{"formula": "rutile germania", "sg": "P42/mnm, #136", "case": "substitutional Al impurity at the Ge site next to an O-site vacancy", "xc": "HSE06 hybrid DFT", "binding energy (Al_Ge′ + V_O•• ⇌ (Al_Ge–V_O)•, energy cost of separating the pair) [eV]": 0.88, "binding energy (Al_Ge′ + V_O× ⇌ (Al_Ge–V_O)′, energy cost of separating the pair) [eV]": 0.24}
{"formula": "Lu2SiO5", "sg": "P21/c", "case": "P on Si's site", "xc": "HSE06 hybrid DFT", "(+1/−1) defect level above the top of the valence band [eV]": 5.08, "(+1/−1) defect level below the bottom of the conduction band [eV]": 1.27}
{"formula": "LiEu2(CN2)Br3 (100) surface", "sg": "Fd-3m, #227", "case": "terminated by half a layer of Br, with Br beneath, from the bulk band edges", "xc": "HSE06 hybrid DFT", "ionization potential (IP) [eV]": 5.09}
{"formula": "AuCl", "sg": "I41/amd", "case": "O on Cl's site, in equilibrium with the phases into which the crystal would decompose", "xc": "r²SCAN+rVV10 with HSE06 band edges", "formation energy E_f of the defect with charge +1 for a Fermi level at the top of the valence band [eV]": 2.66, "formation energy E_f of the defect with charge 0 for a Fermi level at the top of the valence band [eV]": 1.84, "formation energy E_f of the defect with charge -1 for a Fermi level at the top of the valence band [eV]": 2.75}
{"formula": "Heusler Rh2MnAl (100) surface", "case": "MnAl-terminated, with 2 Rh beneath", "xc": "r2SCAN meta-GGA", "vacuum work function [eV]": 2.94}
{"formula": "Al17O21N3", "sg": "P1, #1", "case": "O-site vacancy, 1a position with (x, y, z) = (0.84, 0.58, 0.82)", "xc": "r²SCAN with HSE06 band edges", "remark": "further charges may be stable", "N_unpaired (q = +2)": 0.00, "N_unpaired (q = +1)": 1, "N_unpaired (q = 0)": 0.00}
{"formula": "MgSb2O4", "sg": "P42/mbc", "case": "Li on Mg's site", "xc": "DD-RSH-CAM", "remark": "further charges may be stable", "(0/−1) defect level above the top of the valence band [eV]": 1.08, "(0/−1) defect level below the bottom of the conduction band [eV]": 3.18}
{"formula": "UNi4Sn (110) surface", "sg": "F-43m, #216", "case": "terminated by half a layer of Ni, with UNi2Sn beneath", "xc": "r2SCAN meta-GGA", "vacuum work function [eV]": 4.22}
{"formula": "RbUI4", "sg": "C2/m", "xc": "r²SCAN+rVV10", "repeat distance per layer in the bulk [Å]": 6.65, "shortest interatomic distance between layers [Å]": 4.10}
{"formula": "Ca2Hf7O16", "sg": "R-3", "case": "interstitial Hf", "xc": "HSE06 hybrid DFT", "(+1/0) defect level above the top of the valence band [eV]": 4.44, "(+1/0) defect level below the bottom of the conduction band [eV]": 1.53}
{"formula": "Nb14S5", "sg": "Pnma, #62", "case": "neutral Nb-site vacancy, 4c site (0.3, 0.25, 0.53), under Nb-rich conditions", "xc": "r2SCAN meta-GGA", "unrelaxed E_form [eV]": 0.84, "change in total magnetic moment [μ_B]": 0.0}
{"formula": "calcium tartrate", "sg": "C2/c, #15", "case": "C-site vacancy, frac. coords [0.17, 0.19, 0.78], Wyckoff symbol 8f", "xc": "r²SCAN+rVV10 with HSE06 band edges", "remark": "further charges may be stable", "(+2/0) defect level above the top of the valence band [eV]": 1.44, "(+2/0) defect level below the bottom of the conduction band [eV]": 4.87}
{"formula": "Na2CuF4", "sg": "P21/c", "case": "(010) surface, ending in F over Na", "xc": "r2SCAN meta-GGA", "mean tensile surface stress (τ_11 + τ_22)/2 [N/m]": -0.2}
{"formula": "BaMg1.5Ag0.5Ge2", "sg": "I4/mmm, #139", "case": "random-alloy phase", "xc": "r2SCAN meta-GGA", "ΔE_mix [meV per atom]": -6.3, "interaction parameter Ω [eV per shared site]": -0.084, "volumetric mass density [g/cm³]": 5.11, "(V − V_Vegard)/V_Vegard [%]": -0.2}
{"formula": "GeSb4S7", "sg": "P21/m, #11", "case": "substitutional Ho impurity at the Sb site, at (0.85, 0.25, 0.45), Wyckoff 2e, for the growth condition that minimizes the defect's E_f", "xc": "r²SCAN+rVV10 with HSE06 band edges", "remark": "further charges may be stable", "formation energy E_f of the defect with charge +2 for a Fermi level at the top of the valence band [eV]": 0.27, "formation energy E_f of the defect with charge 0 for a Fermi level at the top of the valence band [eV]": 0.40, "formation energy E_f of the defect with charge -1 for a Fermi level at the top of the valence band [eV]": 2.15, "formation energy E_f of the defect with charge -2 for a Fermi level at the top of the valence band [eV]": 3.35}
{"formula": "SrAu4Cd2", "sg": "I4/mmm", "case": "(211) surface, ending in Au over Cd", "xc": "r2SCAN meta-GGA", "surface energy γ [J/m^2]": 0.78}
{"formula": "Zr3Rh7Si4", "sg": "C2/m", "case": "(001) surface, ending in half a plane of Zr over Rh", "xc": "r2SCAN meta-GGA", "mean tensile surface stress (τ_11 + τ_22)/2 [N/m]": 0.3}
{"formula": "Ba2AgSb", "sg": "Fm-3m", "case": "O on Sb's site, in the growth that favours it most", "xc": "r²SCAN+rVV10 with HSE06 band edges", "E_form (E_F at midgap) [eV]": 2.41}
{"formula": "magnesium oxide", "case": "Na diffusing interstitially, +1 charge state", "xc": "RPA+ on HSE06's orbitals", "remark": "this method missed its lab check", "three-dimensional diffusion barrier [eV]": 0.33}
{"formula": "ordered Hg0.2Cd0.8O (110) surface", "sg": "I4/m, #87", "case": "HgO-terminated, with CdO beneath and, on the other side, CdO-terminated, with CdO and CdO beneath", "xc": "r2SCAN meta-GGA", "average surface energy of the two slab faces [J/m^2]": 0.98, "average isotropic surface stress (positive = tensile) [N/m]": 1.8}
{"formula": "Cu2ZnO4", "sg": "Fd-3m, #227", "case": "neutral O-site vacancy, O-rich regime", "xc": "r2SCAN meta-GGA", "unrelaxed E_form [eV]": 2.14, "change in total magnetic moment [μ_B]": -2}
{"formula": "Cs2Te2", "sg": "Pbam, #55", "case": "substitutional As impurity at the Te site", "xc": "r²SCAN+rVV10 with HSE06 band edges", "photoluminescence linewidth at 300 K for recombination of a valence-band hole with the defect in charge state -1 [eV]": 0.30}
{"formula": "HfZrO4", "sg": "Pc", "case": "vacancy of O next to a vacancy of Zr, an ordered alloy", "xc": "PBE0", "remark": "v_Zr can rearrange into a lower defect", "binding energy (V_O•• + V_Zr′′′′ ⇌ (V_O–V_Zr)′′, energy cost of separating the pair) [eV]": 3.02, "binding energy (V_O• + V_Zr′′′′ ⇌ (V_O–V_Zr)′′′, energy cost of separating the pair) [eV]": 1.71, "binding energy (V_O× + V_Zr′′′′ ⇌ (V_O–V_Zr)′′′′, energy cost of separating the pair) [eV]": 0.19}
{"formula": "Ta2CrB2 (100) surface", "sg": "P4/mbm, #127", "case": "Cr-terminated, with B beneath and, on the other side, B-terminated, with Ta beneath", "xc": "r2SCAN meta-GGA", "average surface energy of the two slab faces [J/m^2]": 3.99, "average isotropic surface stress (positive = tensile) [N/m]": 3.1}
{"formula": "corundum (aluminum oxide)", "case": "substitutional C impurity at the O site next to a substitutional Zr impurity at the Al site", "xc": "HSE06 hybrid DFT", "remark": "C_O–Zr_Al(+7) has rearranged away from the named sites; C_O–Zr_Al(+7) may not be converged; the host may rearrange around C_O–Zr_Al(+7); C_O(+6) may not be converged", "binding energy (p-type limit, E_F = E_v, energy cost of separating the pair) [eV]": -2.65}
{"formula": "distrontium cerate (010) surface", "sg": "Pbam, #55", "case": "O-terminated, with Sr beneath, from the bulk band edges", "xc": "r2SCAN meta-GGA", "conduction band minimum below the vacuum level [eV]": 1.71}
{"formula": "Cd3Tl2Sb3 (100) surface", "sg": "C2/m, #12", "case": "TlSb-terminated, with Tl beneath, from the bulk band edges", "xc": "HSE06 hybrid DFT", "conduction band minimum below the vacuum level [eV]": 3.68}
{"formula": "HfPdSb (001) surface", "sg": "Pnma, #62", "case": "Pd-terminated, with Sb beneath", "xc": "r2SCAN meta-GGA", "surface energy γ [J/m^2]": 1.05}
{"formula": "CaP4O11", "sg": "Cmce, #64", "case": "interstitial Ca", "xc": "r²SCAN with HSE06 band edges", "remark": "further charges may be stable", "zero-phonon energy for hole capture at a centre of charge 0 [eV]": 3.88, "Franck-Condon shift d_FC for capture of a hole by a center of charge 0 [eV]": 1.91, "mean phonon energy E_ph for capture of a hole by the 0 charge state [meV]": 62, "lower bound on the HR factor for hole capture at charge 0": 31.0, "classical activation barrier to radiationless hole capture at a centre of charge 0 [eV]": 0.50, "peak emission energy E_em for hole capture at charge 0 (if radiative) [eV]": 1.96}
{"formula": "copper hydroxyfluoride (010) surface", "sg": "P21/c, #14", "case": "CuF-terminated, with OH beneath, from the bulk band edges", "xc": "HSE06 hybrid DFT", "conduction band minimum below the vacuum level [eV]": 3.39}
{"formula": "gallium monochloride", "sg": "C2/m, #12", "xc": "r²SCAN+rVV10", "enthalpy of formation [eV atom⁻¹]": -0.90}
{"formula": "zircon-type ZrSiO4", "sg": "I41/amd, #141", "case": "B diffusing interstitially, -1 charge state", "xc": "r2SCAN meta-GGA", "three-dimensional migration energy [eV]": 1.17}